Simulation summary

interstitial B near the a-HfO2/a-In3GaZn2O8 interface (0.7 Å into the a-HfO2 from interface 2) was studied in r2SCAN meta-GGA (remark: one site in one model; shallow levels aren't counted), where its equilibrium charge state over the entire bandgap of amorphous In3GaZn2O8 equals 3 e.